{"formula": "rhombohedral MgInAlO4(11-20)", "sg": "R3m, no. 160", "case": "t_film = 8.2 Å", "xc": "DFT (PBEsol)", "specific surface energy [J/m2]": 1.31}
{"formula": "tetragonal ordered RuGa0.5Al0.5", "sg": "P4/mmm, no. 123", "xc": "DFT (PBEsol)", "electronic density of states near the Fermi level (within about 0.4 eV) [states/eV per atom]": 0.752}
{"formula": "orthorhombic BaCa2As2(100)", "sg": "Cmc2_1, no. 36", "case": "t_film = 4.6 Å", "xc": "HSE06@PBE", "theoretical E_g^dir [eV]": 1.269}
{"formula": "tetragonal ordered Ti0.75Zr0.25O2", "sg": "P-42m, no. 111", "xc": "DFT (PBEsol)", "theoretical band-gap energy [eV]": 2.45}
{"formula": "wurtzite cadmium oxide(11-20)", "case": "t_film = 5.5 Å", "xc": "DFT (PBEsol)", "theoretical E_g^dir [eV]": 0.880, "measured": "bulk CdO (Fm-3m): smallest direct gap 2.28 eV"}
{"formula": "Si2N2O", "case": "(010) film, about 8 Å thick, with As for the outermost N", "xc": "PBE+D3", "electron affinity (EA) [eV]": 4.04}
{"formula": "trigonal Cu3In2GaS3Se3", "sg": "P31m, no. 157", "xc": "PET-MAD-S 1.6 (machine-learned potential)", "polycrystalline transverse sound velocity [km s⁻¹]": 2.045, "θ_D from elastic constants [K]": 243.8}
{"formula": "rhombohedral scandium aluminate", "sg": "R3c, no. 161", "xc": "DFT (LDA)", "directional harmonic mean hole mass ⟨1/m_h*⟩⁻¹ [m0]": 1.081}
{"formula": "InGa4P5", "sg": "Imm2", "case": "(100) surface, 4.0 Å film", "xc": "DFT (PBE)", "electron affinity (EA) [eV]": 3.65}
{"formula": "Li2Mg4CoAu", "sg": "R-3m", "case": "(11-20) surface, 4.5 Å film", "xc": "DFT (PBEsol)", "⟨d_NN⟩ [angstrom]": 2.625, "extent of the slab's atomic coordinates along the surface normal [angstrom]": 2.692, "min. internuclear distance [angstrom]": 2.496}
{"formula": "pyrite-type zinc diselenide(110)", "case": "t_film = 4.5 Å", "xc": "hybrid DFT (HSE06)", "electron affinity (EA) [eV]": 3.94}
{"formula": "rhombohedral PbSnSeTe", "sg": "R3m, no. 160", "case": "In-on-Sn substitution, on 1 of 7 sublattice sites", "xc": "DFT (PBE)", "remark": "doubtful: the cells may differ in a second way, such as a distortion that only some of them made, so their differences needn't come from the stated change", "relative change in volume per atom [%]": -2.200}
{"formula": "orthorhombic Li2Ag2SO", "sg": "Immm, no. 71", "xc": "DFT (PBE)", "ΔH_f [eV per atom]": -0.85}
{"formula": "cubic ordered Zr0.75Ti0.25C", "sg": "Pm-3m, no. 221", "case": "B-on-C substitution (next to 6 Zr), on 1 of 16 sublattice sites", "xc": "DFT (r2SCAN)", "a-axis lattice constant [angstrom]": 4.645, "⟨d_NN⟩ (dopant site, 6-fold coordination) [angstrom]": 2.355, "relative change in volume per atom [%]": 0.673}
{"formula": "orthorhombic RbTlTe", "sg": "Pnma, no. 62", "xc": "PET-OMat-S (machine-learned potential)", "ΔH_f [eV per atom]": -0.68}
{"formula": "zinc-blende BeS", "sg": "F-43m", "case": "(110) surface, 20.7 Å film", "xc": "DFT (PBEsol)", "electron affinity (EA) [eV]": 3.72}